{"formula": "orthorhombic CuZnPtO4", "sg": "Imma, no. 74", "case": "for T = 300 K", "xc": "r2SCAN", "cubic forces at classical thermal displacements percent of harmonic": 15, "four phonon percent of heat carrying phonons scattering": 5, "tunnelling percent of conductivity": 1}
{"formula": "tetragonal CaMg6VO8", "sg": "P4/mmm, no. 123", "case": "for T = 300 K", "xc": "r²SCAN+U", "cubic forces at classical thermal displacements percent of harmonic": 13, "four phonon percent of heat carrying phonons scattering": 8}
{"formula": "tetragonal GaPSe4", "sg": "I-4, no. 82", "case": "for T = 300 K", "xc": "r²SCAN+rVV10", "cubic forces at classical thermal displacements percent of harmonic": 16, "four phonon percent of heat carrying phonons scattering": 11, "tunnelling percent of conductivity": 1}
{"formula": "orthorhombic CaNi2O3(O2)", "sg": "Pmmn, no. 59", "case": "for T = 600 K", "xc": "r²SCAN+U", "cubic forces at classical thermal displacements percent of harmonic": 25, "four phonon percent of heat carrying phonons scattering": 17, "tunnelling percent of conductivity": 11}
{"formula": "tetragonal erbium orthovanadate (ErVO4)", "sg": "I41/amd, no. 141", "case": "for T = 600 K", "xc": "r2SCAN", "cubic forces at classical thermal displacements percent of harmonic": 19, "four phonon percent of heat carrying phonons scattering": 12, "tunnelling percent of conductivity": 12}
{"formula": "Ni2Mn3O8", "sg": "C2/m", "case": "at 600 K", "xc": "r²SCAN+U", "cubic forces at classical thermal displacements percent of harmonic": 20, "four phonon percent of heat carrying phonons scattering": 6, "tunnelling percent of conductivity": 4}
{"formula": "monoclinic AsS2", "sg": "C2, no. 5", "case": "for T = 300 K", "xc": "r²SCAN+rVV10", "cubic forces at classical thermal displacements percent of harmonic": 16, "four phonon percent of heat carrying phonons scattering": 18, "tunnelling percent of conductivity": 11}
{"formula": "rhombohedral ScRhF6", "sg": "R-3, no. 148", "case": "for T = 300 K", "xc": "r2SCAN", "cubic forces at classical thermal displacements percent of harmonic": 18, "four phonon percent of heat carrying phonons scattering": 9, "tunnelling percent of conductivity": 4}
{"formula": "CoSO4", "sg": "Pnma", "case": "at 600 K", "xc": "r²SCAN+U", "cubic forces at classical thermal displacements percent of harmonic": 18, "four phonon percent of heat carrying phonons scattering": 22, "tunnelling percent of conductivity": 33}
{"formula": "tetragonal Hf3Pd4Bi2Sb2", "sg": "I-42m, no. 121", "case": "for T = 600 K", "xc": "r2SCAN", "cubic forces at classical thermal displacements percent of harmonic": 22, "four phonon percent of heat carrying phonons scattering": 6, "tunnelling percent of conductivity": 5}
{"formula": "monoclinic LaAsP4", "sg": "P21/m, no. 11", "case": "for T = 600 K", "xc": "r2SCAN", "cubic forces at classical thermal displacements percent of harmonic": 24, "four phonon percent of heat carrying phonons scattering": 10, "tunnelling percent of conductivity": 7}
{"formula": "rhombohedral Sr3ErRhO6", "sg": "R-3c, no. 167", "case": "for T = 300 K", "xc": "r2SCAN", "cubic forces at classical thermal displacements percent of harmonic": 14, "four phonon percent of heat carrying phonons scattering": 5, "tunnelling percent of conductivity": 7}